First-principles data

AgAu₃Zn₂ in P4/mmm, on the lattice of Au3AgCu2; r2SCAN; lowest zone-center optical phonon frequency (negative if imaginary) 47.74 cm⁻¹
ordered CdSnAs₀.₅Sb₁.₅ in C2, +1.5% uniaxial strain along [100]; GAM; lowest zone-center optical phonon frequency (negative if imaginary) 38.67 cm⁻¹